zincblende GaAs in F-43m, No. 216, diffusion of interstitial Ag, path: the lowest for long-range travel, charge +1 / r2SCAN meta-GGA (remark: a rival form or path lies close; this method missed its lab check) / migration barrier at a hydrostatic volumetric strain of -1.5%: 0.296 eV / migration barrier at a hydrostatic volumetric strain of +1.5%: 0.244 eV / lowest migration barrier over all orientations under -2% biaxial strain in the (001) plane: 0.315 eV / lowest migration barrier over all orientations under +2% biaxial strain in the (001) plane: 0.237 eV / diffusion barrier for the most favourable orientation under uniaxial [110] loading, strain -1%: 0.265 eV / diffusion barrier for the most favourable orientation under uniaxial [110] loading, strain +1%: 0.247 eV
Si2N2O in Cmc21, He migration by the interstitial mechanism, path: the lowest for long-range travel along one line, charge 0 / r2SCAN meta-GGA (remark: not checked against measurements) / migration barrier at a hydrostatic volumetric strain of -1.5%: 0.245 eV / migration barrier at a hydrostatic volumetric strain of +1.5%: 0.217 eV / migration energy at -2% biaxial strain in the (001) plane: 0.273 eV / migration energy at +2% biaxial strain in the (001) plane: 0.198 eV / diffusion barrier under uniaxial [100] loading, strain -1%: 0.224 eV / diffusion barrier under uniaxial [100] loading, strain +1%: 0.237 eV
C-type Y2O3, diffusion of interstitial Ca, path: the lowest for long-range travel, charge +2 / r2SCAN meta-GGA (remark: a rival form or path lies close; not checked against measurements) / migration barrier at a hydrostatic volumetric strain of -1.5%: 1.728 eV / migration barrier at a hydrostatic volumetric strain of +1.5%: 1.572 eV / lowest migration barrier over all orientations under -2% biaxial strain in the (001) plane: 1.542 eV / diffusion barrier for the most favourable orientation under uniaxial [110] loading, strain -1%: 1.593 eV / diffusion barrier for the most favourable orientation under uniaxial [110] loading, strain +1%: 1.495 eV
cubic Sc2O3, diffusion of interstitial La, path: the lowest for long-range travel, charge +3 / r2SCAN meta-GGA (remark: a rival form or path lies close; not checked against measurements) / migration barrier at a hydrostatic volumetric strain of -1.5%: 2.817 eV / migration barrier at a hydrostatic volumetric strain of +1.5%: 2.580 eV / lowest migration barrier over all orientations under +2% biaxial strain in the (001) plane: 2.334 eV / diffusion barrier for the most favourable orientation under uniaxial [110] loading, strain -1%: 2.680 eV / diffusion barrier for the most favourable orientation under uniaxial [110] loading, strain +1%: 2.629 eV
sphalerite (ZnS), Zn-vacancy-assisted migration of Zn-site Ti, path: the lowest for long-range travel, charge 0 / r2SCAN meta-GGA (remark: a rival form or path lies close; not checked against measurements) / migration barrier at a hydrostatic volumetric strain of -1.5%: 1.270 eV / migration barrier at a hydrostatic volumetric strain of +1.5%: 1.208 eV / lowest migration barrier over all orientations under -2% biaxial strain in the (001) plane: 1.158 eV / lowest migration barrier over all orientations under +2% biaxial strain in the (001) plane: 1.147 eV / diffusion barrier for the most favourable orientation under uniaxial [110] loading, strain -1%: 1.200 eV / diffusion barrier for the most favourable orientation under uniaxial [110] loading, strain +1%: 1.221 eV
fluorite CaF2, diffusion of interstitial Ag, path: the lowest for long-range travel, charge +1 / r2SCAN meta-GGA (remark: depends on the cell's size; an unconfirmed saddle; not checked against measurements) / migration barrier at a hydrostatic volumetric strain of -1.5%: 2.286 eV / migration barrier at a hydrostatic volumetric strain of +1.5%: 2.101 eV / lowest migration barrier over all orientations under -2% biaxial strain in the (001) plane: 2.290 eV / lowest migration barrier over all orientations under +2% biaxial strain in the (001) plane: 1.963 eV / diffusion barrier for the most favourable orientation under uniaxial [110] loading, strain -1%: 2.117 eV / diffusion barrier for the most favourable orientation under uniaxial [110] loading, strain +1%: 2.087 eV
wurtzite BeO in P63mc, No. 186, diffusion of interstitial Zn, path: the lowest for long-range travel within one plane, charge +2 / r2SCAN meta-GGA (remark: not checked against measurements) / migration barrier at a hydrostatic volumetric strain of -1.5%: 1.100 eV / migration barrier at a hydrostatic volumetric strain of +1.5%: 1.069 eV / migration energy at -2% biaxial strain in the (001) plane: 1.032 eV / migration energy at +2% biaxial strain in the (001) plane: 1.090 eV / diffusion barrier for the most favourable orientation under uniaxial [100] loading, strain -1%: 1.080 eV / diffusion barrier for the most favourable orientation under uniaxial [100] loading, strain +1%: 1.089 eV
zincblende GaP in F-43m, No. 216, diffusion of interstitial He, path: the lowest for long-range travel, charge 0 / r2SCAN meta-GGA (remark: not checked against measurements) / migration barrier at a hydrostatic volumetric strain of -1.5%: 0.797 eV / migration barrier at a hydrostatic volumetric strain of +1.5%: 0.756 eV / lowest migration barrier over all orientations under -2% biaxial strain in the (001) plane: 0.801 eV / lowest migration barrier over all orientations under +2% biaxial strain in the (001) plane: 0.740 eV / diffusion barrier for the most favourable orientation under uniaxial [110] loading, strain -1%: 0.763 eV / diffusion barrier for the most favourable orientation under uniaxial [110] loading, strain +1%: 0.749 eV